First-principles data

Compound & Symmetry & Functional & Result \\
\hline
Sr2BiInSe5 & Cmc21 & r2SCAN+rVV10 & elastic stiffness constant C$_{44}$ 21.2 GPa; elastic stiffness constant C$_{55}$ 34.6 GPa; elastic stiffness constant C$_{66}$ 22.0 GPa \\
Sr$_{2}$Rh$_{3}$PtGe$_{4}$ & #115 & r2SCAN & elastic stiffness constant C$_{11}$ 146 GPa; elastic stiffness constant C$_{12}$ 87.9 GPa; elastic stiffness constant C$_{13}$ 102 GPa; elastic stiffness constant C$_{33}$ 148 GPa; elastic stiffness constant C$_{44}$ 50.3 GPa; elastic stiffness constant C$_{66}$ 9.3 GPa \\
Y$_{3}$Ni$_{2}$Ge$_{2}$ & #71 & r2SCAN & elastic stiffness constant C$_{44}$ 24.6 GPa; elastic stiffness constant C$_{55}$ 46.4 GPa; elastic stiffness constant C$_{66}$ 64.4 GPa \\
LaMg$_{10}$Pd$_{2}$ & #69 & r2SCAN & elastic stiffness constant C$_{11}$ 111 GPa; elastic stiffness constant C$_{12}$ 24.7 GPa; elastic stiffness constant C$_{13}$ 19.5 GPa; elastic stiffness constant C$_{22}$ 79.8 GPa; elastic stiffness constant C$_{23}$ 45.8 GPa; elastic stiffness constant C$_{33}$ 72.8 GPa \\
SiCH₂Cl₃ & P2₁/c, monoclinic & r2SCAN+rVV10 & elastic stiffness constant C$_{11}$ 20.5 GPa; elastic stiffness constant C$_{12}$ 2.0 GPa; elastic stiffness constant C$_{13}$ 2.0 GPa; elastic stiffness constant C$_{22}$ 21.0 GPa; elastic stiffness constant C$_{23}$ 6.8 GPa; elastic stiffness constant C$_{33}$ 20.5 GPa \\
La$_{2}$Cu$_{6}$Si$_{3}$ & #189 & r2SCAN & elastic stiffness constant C$_{11}$ 152 GPa; elastic stiffness constant C$_{12}$ 76.3 GPa; elastic stiffness constant C$_{13}$ 71.4 GPa; elastic stiffness constant C$_{33}$ 157 GPa; elastic stiffness constant C$_{44}$ 33.5 GPa \\
YMg$_{3}$In$_{2}$ & #12 & r2SCAN & elastic stiffness constant C$_{11}$ 97.1 GPa; elastic stiffness constant C$_{12}$ 35.4 GPa; elastic stiffness constant C$_{13}$ 21.1 GPa; elastic stiffness constant C$_{22}$ 93.9 GPa; elastic stiffness constant C$_{23}$ 32.9 GPa; elastic stiffness constant C$_{33}$ 83.7 GPa \\
La$_{11}$V$_{12}$O$_{36}$ & #1 & r2SCAN+U & elastic stiffness constant C$_{24}$ 1.1 GPa; elastic stiffness constant C$_{25}$ -9.2 GPa; elastic stiffness constant C$_{26}$ 6.7 GPa; elastic stiffness constant C$_{34}$ -8.0 GPa; elastic stiffness constant C$_{35}$ -12.4 GPa; elastic stiffness constant C$_{36}$ -3.3 GPa \\